Computed values

a-InGaZnO (In:Ga:Zn = 1:1:4), O atom (bonded to 1 In, 1 Ga and 2 Zn; to 1 In, 1 Ga and 1 Zn without the defect; 3.79 Å from the defect) at interstitial H (charge -1; as a hydroxyl; nearest metals Zn at 2.3 Å, Zn at 2.7 Å, Zn at 2.7 Å, Ga at 2.8 Å and In at 2.8 Å); LAK on r²SCAN geometries (remark: such values missed their lab check; a learned potential made the glass; metals trap two of the electrons, and in HSE06 such forms are almost never as stable as charge +1; includes a lasting rearrangement of the glass); C_Q(¹⁷O) -2.39 MHz
amorphous InGaO_x (In/Ga = 1/5), O atom (bonded to 2 In and 2 Ga; 3.05 Å from the defect) at interstitial H (charge -1; as a hydroxyl; nearest metals Ga at 2.4 Å, Ga at 2.7 Å, In at 2.7 Å, Ga at 2.8 Å and In at 3.2 Å); LAK on r²SCAN geometries (remark: such values missed their lab check; a learned potential made the glass; it may ionize in a larger cell; metals trap two of the electrons, and in HSE06 such forms are almost never as stable as charge +1); C_Q(¹⁷O) 2.79 MHz
amorphous InGaO_x (In/Ga = 3/1), O atom (bonded to 1 In and 2 Ga; 3.09 Å from the defect) at an O vacancy holding one H (charge -1; as H on metal; the missing O was bonded to 4 In; nearest metals In at 1.7 Å, In at 2.3 Å, In at 2.4 Å, In at 2.7 Å and In at 3.2 Å); LAK on r²SCAN geometries (remark: such values missed their lab check; a learned potential made the glass; it may ionize in a larger cell; metals trap two of the electrons, and in HSE06 such forms are almost never as stable as charge +1); C_Q(¹⁷O) 4.78 MHz
amorphous InGaO_x (In/Ga = 1/2), O atom (bonded to 2 In and 2 Ga; 2.58 Å from the defect) at an O vacancy (charge +2; the missing O was bonded to 1 In and 2 Ga; nearest metals Ga at 2.1 Å, Ga at 2.2 Å, In at 2.9 Å, In at 3.3 Å and Ga at 3.4 Å); HSE06 on r²SCAN geometries (remark: such values missed their lab check; a learned potential made the glass); C_Q(¹⁷O) 4.03 MHz